Within optB88-vdW, La3CaSe4 (Cmmm, no. 65) is found to have a ΘD (elastic) of 261.1 K. Mg3STe2 (Imm2, no. 44) was studied in r2SCANh, where its computed VBM–CBM gap equals 3.1 eV. H4GeNBr3 (R3, no. 146) was studied in HSE06+D3, where its ρ equals 2.936 g/cm³, its mean nearest-neighbor separation equals 1.664 Å and its lattice parameter along the a axis equals 7.502 Å. Within r2SCAN+D3(BJ), SnO (tin(II) oxide) (Cmce, no. 64) is found to have a CBM effective mass of 0.31 m0. CuMgRbTe2 (I-4m2, no. 119) (+3% uniaxial strain along [110], other dimensions held) was studied in hybrid DFT (HSE06), where its mean nearest-neighbor separation equals 2.992 Å, its shortest bond length from Mg to its first coordination sphere equals 2.775 Å and its distance from Mg to its farthest first-shell neighbor equals 3.230 Å. Within SevenNet-l3i5 (machine-learned potential), Rb2K2CdBi2 (R-3m) is found to have an average volume per atom of 52 Å³/atom. Within DFT-PBEsol, Mo2SnHfO10 (P-1, no. 2) is found to have a heat of formation of -2.2 eV atom⁻¹. Within ωB97X, MnRb2CsO4 (I-42m, no. 121) (at 0.5 GPa) is found to have a maximum local spin moment of 1.738 μB. Within r2SCAN+D4, C4H8N10S8 (P-1, no. 2) (remark: doubtful) is found to have a CBM effective mass of 1.96 m0. Within r2SCAN+D3(BJ), C9H8BrNO (P-1, no. 2) (at 2 GPa) (remark: without LO-TO splitting) is found to have a top zone-centre optical mode of 3233 cm-1. Within hybrid DFT (HSE06), Ni6Pt4Co3Fe (Pm, no. 6) (remark: doubtful: the cell isn't fully relaxed) is found to have an electronic density of states near the Fermi level (within about 0.4 eV) of 0.318 states/eV per atom, a spin polarisation in the vicinity of the Fermi level of -19.04 % and a maximum local spin moment of 3.453 μB. Within MACE-MPA-0+D3(BJ) (machine-learned potential), C8H8OS2 (P-1) (+1.5% biaxial strain in the (001) plane, other dimensions held) (remark: doubtful: it relaxed to a cell whose proportions differ from the given one's by over 8%) is found to have a strain-induced change in total energy of 0.562 meV/atom and an average in-plane stress (tensile positive) of 0.534 GPa. Within rev-vdW-DF2, CuNCO (Cmcm) (at 8 GPa) is found to have a CBM effective mass of 0.52 m0. Ti4CrMoNi2 (P4/mmm) was studied in PET-OMat-S (machine-learned potential), where its shear modulus (VRH average) equals 45.59 GPa, its isotropic Young's modulus in the Voigt–Reuss–Hill (VRH) scheme equals 124.3 GPa, its elastic modulus C11 equals 227.0 GPa, its elastic modulus C12 equals 134.4 GPa, its elastic modulus C13 equals 100.2 GPa and its elastic modulus C33 equals 238.7 GPa. Within MACE-MPA-0 (machine-learned potential), Fe5Co2Pt (R3m) is found to have a lowest zone-centre optic mode frequency (negative when imaginary) of 100.5 cm-1. Within SCAN, W3Ta2N5 (Amm2, no. 38) (at 10 GPa) is found to have an electronic density of states near the Fermi level (within about 0.2 eV) of 0.360 states/eV per atom. Within hybrid DFT (HSE06), Cd3Mg2S3Se2 (Imm2, no. 44) is found to have a distance from Cd to its farthest first-shell neighbor of 2.643 Å. Sc2MnPt9 (I4/mmm) (I4/mmm order with 67% unlike pairs) was studied in PBEsol+DMFT (remark: not the ground state), where its largest screened d-shell local moment in the paramagnetic phase equals 3.915 μB and its highest instantaneous on-site magnetic moment of the d electrons equals 4.012 μB. Within DFT-PBEsol, BAl4As4Sb (I-4m2) (remark: doubtful: the gap is so narrow that the bands may be inverted) is found to have a CBM effective mass of 0.16 m0. Within DFT (LDA), CuPdV2 (P4/mmm, no. 123) is found to have a K0 of 228 GPa. Au3LuAs2 (C2/m, no. 12) (at 5 GPa) was studied in DFT-PBEsol, where its distance from Lu to its farthest first-shell neighbor equals 3.475 Å and its (V − V0)/V0 equals -5.110 %. cubic monocalcium silicate perovskite (-3% uniaxial strain along [001]) was studied in PBEsol+D3, where its direction-averaged hole mass mh (harmonic mean) equals 0.862 m0, its strain-induced change in total energy equals 8.828 meV/atom and its σ_uniaxial (tensile > 0) equals -10.69 GPa. Within MS-PBEl, Al3FeRu4 (P4/mmm, no. 123) (-1.5% uniaxial strain along [001]) is found to have an electronic density of states near the Fermi level (within about 0.4 eV) of 0.572 states/eV per atom and a maximum local spin moment of 2.331 μB. Within hybrid DFT (HSE06), InCs2Cl5 (P4/mmm, no. 123) (+0.5% uniaxial strain along [100]) is found to have a computed VBM–CBM gap of 4.4 eV. C4H20Cl6Ir2O6 (P-1, no. 2) (-1.5% uniaxial strain along [100]) was studied in HSE06+D3, where its distance from C to its farthest first-shell neighbor equals 1.090 Å and its mean lateral strain ε_lat equals 0.389 %. Ga5AlP5As (P3m1) was studied in DFT (r2SCAN), where its CBM effective mass equals 0.31 m0. Cu3SrBa2As3 (R32, no. 155) (R32 order with 58% unlike pairs) was studied in DFT (r2SCAN), where its ρ equals 5.926 g/cm³, its mean nearest-neighbor separation equals 2.750 Å, its lattice parameter along the a axis equals 7.417 Å and its unit-cell parameter c equals 27.45 Å. Within hybrid DFT (HSE06), TiSrBaS4 (P2_1/m, no. 11) is found to have a computed lowest direct band-gap energy E_dir of 3.242 eV. Within DFT (LDA), Cu2Ag7 (I4/mmm, no. 139) (remark: doubtful: it includes the strain energy of another functional's geometry) is found to have a heat of formation of 0.1 eV atom⁻¹. Pt2LaCaSi4 (Amm2, no. 38) was studied in PET-OMat-S (machine-learned potential), where its heat of formation equals -0.9 eV atom⁻¹. Sn3Np (Pm-3m, no. 221) was studied in OFR2, where its magnetization M equals 0.0 μ_B/atom. Within DFT-PBEsol, Ti2MoGe2Si4 (C222) (-0.75% biaxial strain in the (100) plane) is found to have an average volume per atom of 14 Å³/atom.